crystal & case & functional & remark & final-state energy with products adsorbed, relative to reactants at infinite separation [eV] \\
\hline
amorphous HfO2 with 6.7 OH per nm² & reaction Hf(NMe2)4 → HfC8H24N4(H)* (in which the surface's O-H bond parts, with what it took from the surface in brackets; Hf(NMe2)4 = tetrakis(dimethylamido)hafnium) at a full inhibitor layer of (3-aminopropyl)triethoxysilane (bound by APTES + H* → SiC7H18NO2* + C2H6O; 1.7 per nm²), less one molecule per cell,, 1.19 nm² cell & r2SCAN+rVV10 & not checked against measurements; one patch of a glass that a learned potential made; the reference layer relaxed to a lower form & -2.28 \\